DFT results

rocksalt RbCl in Fm-3m
functional: DFT (PBEsol)
hole mass (harmonic mean over directions): 1.632 m_e

monoclinic Mg2ZnO3 in C2/m, -2% biaxial strain in the (010) plane
functional: DFT (PBE)
hole mass (harmonic mean over directions): 1.348 m_e
energy relative to the unstrained cell: 8.811 meV/atom
mean in-plane stress, positive in tension: -7.126 GPa

monoclinic GaAl2N3 in Cm, +0.75% biaxial strain in the (010) plane
functional: DFT-LDA
hole mass (harmonic mean over directions): 0.664 m_e

Sr2ZrHfO6 in P4/mmm, at 16 GPa
functional: r2SCAN meta-GGA
remark: doubtful
hole mass (harmonic mean over directions): 1.188 m_e

VBr2 in P-3m1
functional: r2SCAN meta-GGA
remark: not the ground state; doubtful
hole mass (harmonic mean over directions): 2.778 m_e

cubic ordered Cd0.5Mg0.5Ga2O4 in F-43m
functional: PBE+D3
remark: doubtful
hole mass (harmonic mean over directions): 3.422 m_e

Sn2Ge2SSe3 in Pm, +1.5% shear strain between [001] and [100]
functional: rVV10
hole mass (harmonic mean over directions): 0.697 m_e
energy relative to the unstrained cell: 0.258 meV/atom
shear stress: 0.207 GPa

monoclinic Cu2GeO2 in C2/c
functional: DFT (PBEsol)
remark: doubtful
hole mass (harmonic mean over directions): 1.345 m_e

orthorhombic K4ZnP2 in C2221
functional: r2SCAN meta-GGA
remark: doubtful
hole mass (harmonic mean over directions): 4.369 m_e

GaAl2BAs4 in Cm, +1.6% uniaxial strain along [100]
functional: DFT (PBEsol)
remark: doubtful: the gap is so narrow that the bands may be inverted
hole mass (harmonic mean over directions): 0.170 m_e

cubic PbHfO3
functional: revPBE
hole mass (harmonic mean over directions): 0.462 m_e

monoclinic PbZn2SeTe2 in Cm
functional: r2SCAN meta-GGA
hole mass (harmonic mean over directions): 0.476 m_e

orthorhombic BaPbO3, +0.5% uniaxial strain along [100]
functional: r2SCAN meta-GGA
remark: doubtful
hole mass (harmonic mean over directions): 0.633 m_e

monoclinic SiO2 in Cc, -2.4% uniaxial strain along [010]
functional: r2SCAN meta-GGA
hole mass (harmonic mean over directions): 2.427 m_e
energy relative to the unstrained cell: 1.889 meV/atom
uniaxial stress, positive in tension: -1.294 GPa

monoclinic ordered GeS0.25Se0.25Te0.5 in Pm
functional: TASK
remark: doubtful: the gap is so narrow that the bands may be inverted
hole mass (harmonic mean over directions): 0.062 m_e

Zn4SSeTe2 in P3m1
functional: DFT (PBE)
hole mass (harmonic mean over directions): 0.220 m_e
shear modulus (Hill average): 23.90 GPa
Young's modulus (Hill average): 61.91 GPa
elastic constant C11: 82.66 GPa
elastic constant C12: 35.89 GPa

orthorhombic ordered Hf0.25Zr0.75O2 in Amm2
functional: r2SCAN meta-GGA
remark: doubtful
hole mass (harmonic mean over directions): 1.554 m_e

cubic KGeI3
functional: DFT (PBEsol)
remark: doubtful: the gap is so narrow that the bands may be inverted
hole mass (harmonic mean over directions): 0.021 m_e

monoclinic La2YAlO6 in C2/m
functional: r2SCAN meta-GGA
hole mass (harmonic mean over directions): 1.360 m_e

monoclinic Mg5ZnS6 in C2/m
functional: r2SCAN meta-GGA
remark: doubtful
hole mass (harmonic mean over directions): 0.780 m_e

monoclinic ordered Zr0.5Ti0.5O2 in P21/m
functional: DFT (PBE)
hole mass (harmonic mean over directions): 2.034 m_e

orthorhombic ordered In0.5Ga0.5P0.75As0.25 in Pmm2, +1% uniaxial strain along [100]
functional: DFT (PBEsol)
hole mass (harmonic mean over directions): 0.114 m_e
energy relative to the unstrained cell: 0.694 meV/atom
uniaxial stress, positive in tension: 0.998 GPa

HfZrN2O in Cm, +4.5% biaxial strain in the (010) plane, other dimensions held
functional: DFT (PBEsol)
hole mass (harmonic mean over directions): 1.063 m_e
energy relative to the unstrained cell: 72.43 meV/atom
mean in-plane stress, positive in tension: 19.96 GPa

trigonal ordered Ge0.25Si0.75 in P3m1
functional: PW91
hole mass (harmonic mean over directions): 0.195 m_e

rhombohedral CaZnO2 in R3m
functional: mBJ
remark: doubtful
hole mass (harmonic mean over directions): 1.758 m_e

orthorhombic Li2AgCl3 in Immm, +0.8% biaxial strain in the (100) plane
functional: r2SCAN+D3(BJ)
hole mass (harmonic mean over directions): 1.323 m_e

orthorhombic KScHf2O6 in Amm2
functional: DFT (PBE)
hole mass (harmonic mean over directions): 1.824 m_e

monoclinic ordered GeS0.25Se0.75 in Pm
functional: rev-vdW-DF2
hole mass (harmonic mean over directions): 0.468 m_e

tetragonal Li2MnF6 in P42/mnm, -2.4% biaxial strain in the (001) plane
functional: DFT (PBEsol)
remark: doubtful
hole mass (harmonic mean over directions): 6.610 m_e

orthorhombic In5Al2PAs6 in Imm2, -1% biaxial strain in the (001) plane
functional: DFT (PBE)
hole mass (harmonic mean over directions): 0.072 m_e

hexagonal ordered ScGa0.5Al0.5O3 in P-6m2, -3% biaxial strain in the (0001) plane
functional: r2SCAN meta-GGA
hole mass (harmonic mean over directions): 1.285 m_e

monoclinic Li4YTaO6 in C2
functional: DFT (PBEsol)
remark: doubtful
hole mass (harmonic mean over directions): 1.742 m_e